Simulation summary

With PBE, we obtain for AlGaN2 [P3m1, no. 156] ((0001)-plane biaxial strain: +2%, cell clamped out of plane) an energy relative to the unstrained structure of 12.52 meV per atom and an average in-plane stress (tensile positive) of 8.544 GPa.

Calculations on Ge7Si [Pmm2] (+3% biaxial strain in the (100) plane, other dimensions held) with LDA yield an energy relative to the unstrained structure of 21.81 meV per atom and an average in-plane stress (tensile positive) of 4.936 GPa.